{"compound": "tetragonal Al₂YLa", "space_group": "No. 123", "method": "PET-OMat-S (machine-learned potential)", "formation energy from the elements [eV atom⁻¹]": -0.4}
{"compound": "monoclinic AlLaO₃", "space_group": "No. 11", "experiment": "La2Al2O6 (R-3c): formation enthalpy -3588 kJ/mol (298 K)", "method": "GGA-PBEsol", "formation energy from the elements [eV atom⁻¹]": -3.3}